Task: estimate the GGA-PBEsol result for the point defect Li_{Pd} in Co2PdNi2 (#160) (Li doping level: 25%).
Answer: density of states N(E) averaged over approximately E_F ± 0.4 eV 1.138 states/eV per atom, spin polarisation in the vicinity of the Fermi level -64.88 %, cell spin magnetic moment 19.24 Bohr magnetons and maximum local spin moment 1.769 Bohr magnetons

Task: estimate the r2SCAN meta-GGA result for a neutral Ba-on-Ca antisite in Ba2CaIn2Sb4 (C2/m) (36-atom cell).
Answer: density of states N(E) averaged over approximately E_F ± 0.4 eV 0.217 states/eV per atom

Task: estimate the SCAN result for CaYB2O6 (#148).
Answer: density of states N(E) averaged over approximately E_F ± 0.4 eV 0.513 states/eV per atom

Task: estimate the GGA-PBEsol result for a neutral Zn-on-Ir antisite (next to 4 Ir, 6 Ti and 2 Zn) in Ti5Ir6Zn (C2/m) (24-atom cell).
Answer: density of states N(E) averaged over approximately E_F ± 0.4 eV 0.716 states/eV per atom